When Hf4GaSnN2 (P-6m2) is calculated with r2SCAN+SOC, the density of states within about 0.4 eV of the Fermi energy is 0.338 states/eV per atom.
When Rh2La3 (No. 148) is calculated with DFT-r2SCAN, the density of states within about 0.4 eV of the Fermi energy is 0.787 states/eV per atom.
We ran DFT-PBEsol on Y substituting for La (site 2 of 2) in La6P5S (C2/m) (1 in 18) and found that its density of states within about 0.4 eV of the Fermi energy is 0.206 states/eV per atom.
When substitutional Mo on the Nb site (12-fold site) in Nb3Be2 (No. 127) (1 out of 18) is calculated with DFT-r2SCAN, the density of states within about 0.4 eV of the Fermi energy is 0.840 states/eV per atom.
We ran rev-vdW-DF2 on substitutional Ni on the Nb site in 1T-niobium disulfide (1 out of 9) and found that its density of states within about 0.4 eV of the Fermi energy is 0.511 states/eV per atom.
We ran DFT (LDA) on substitutional Sn on the Ta site (site 2 of 2) in 4Hb-tantalum disulfide (1 out of 12) and found that its density of states within about 0.4 eV of the Fermi energy is 0.512 states/eV per atom.
When NbTa3Hf3C7 (No. 107) is calculated with DFT-PBEsol, the density of states within about 0.4 eV of the Fermi energy is 0.272 states/eV per atom.
We ran DFT-PBEsol on NiCrGe (No. 63) and found that its density of states within about 0.4 eV of the Fermi energy is 0.664 states/eV per atom and its maximum atom-resolved spin moment is 2.279 μB.
When S substituting for N (next to 6 Ta) in Ta3MoN2 (P3m1) (1 in 8) is calculated with DFT-PBEsol, the density of states within about 0.4 eV of the Fermi energy is 0.555 states/eV per atom.
We ran DFT-r2SCAN on a neutral Pd-on-Zn antisite in MgPd2Zn (I4/mmm) (32-atom cell) and found that its density of states within about 0.4 eV of the Fermi energy is 0.236 states/eV per atom.
We ran r2SCAN+SOC on substitutional Pb on the Ag site (site 1 of 7) in In2Ag7Au3 (No. 156) (1 out of 28) (remark: doubtful: the cells may differ in a second way, such as a distortion that only some of them made, so their differences needn't come from the stated change) and found that its density of states within about 0.4 eV of the Fermi energy is 0.313 states/eV per atom.
When substitutional Pt on the Ir site (next to 6 Gd and 3 In) in InIrGd (No. 157) (1 out of 9) is calculated with HSEsol, the density of states within about 0.4 eV of the Fermi energy is 0.524 states/eV per atom, the electron spin polarization in an energy window around EF is 10.24 %, the total spin moment ms of the cell is 64.67 μB and the maximum atom-resolved spin moment is 7.123 μB.
We ran DFT (LDA) on substitutional In on the Bi site in BiY2O2 (No. 139) (1 out of 5) and found that its density of states within about 0.4 eV of the Fermi energy is 0.229 states/eV per atom.
We ran r2SCAN+rVV10 on substitutional Ni on the Co site in Cu3CoY4 (No. 25) (1 out of 4) and found that its density of states within about 0.4 eV of the Fermi energy is 0.766 states/eV per atom.
When Ti4SiN2 (No. 63) is calculated with DFT-HSE06, the density of states within about 0.4 eV of the Fermi energy is 0.378 states/eV per atom.
When Zn4ScLa (No. 216) is calculated with DFT-PBEsol, the density of states within about 0.4 eV of the Fermi energy is 0.705 states/eV per atom.
We ran BEEF-vdW on neutral Sc on the Mg site (site 1 of 3) in Sc4Mg5Ca (No. 123) (40-atom supercell) and found that its density of states within about 0.4 eV of the Fermi energy is 1.167 states/eV per atom.
We ran HISS on Ir3VCa2 (No. 194) and found that its density of states within about 0.4 eV of the Fermi energy is 0.472 states/eV per atom.
When substitutional Ta on the Ti site in BiMoTi2 (No. 123) (1 out of 16) is calculated with SG4, the density of states within about 0.4 eV of the Fermi energy is 0.764 states/eV per atom.
We ran DFT-r2SCAN on Pd substituting for Al in B2 NiAl (Pm-3m) (1 in 16) and found that its density of states within about 0.4 eV of the Fermi energy is 0.443 states/eV per atom.
We ran LAK on Pd2W (No. 139) and found that its density of states within about 0.4 eV of the Fermi energy is 0.669 states/eV per atom.
We ran BEEF-vdW on Zn5Pd6Fe (No. 12) and found that its density of states within about 0.4 eV of the Fermi energy is 0.408 states/eV per atom, its electron spin polarization in an energy window around EF is -40.97 % and its maximum atom-resolved spin moment is 3.060 μB.
We ran HSE06+D3(BJ) on a neutral native Zr interstitial in TaZr3Se7Te (No. 8) (36-atom supercell) and found that its density of states within about 0.4 eV of the Fermi energy is 0.229 states/eV per atom.
When substitutional Mn on the Ni site in Ni2MgP2 (No. 139) (1 out of 10) is calculated with DFT-HSE06, the density of states within about 0.4 eV of the Fermi energy is 0.306 states/eV per atom.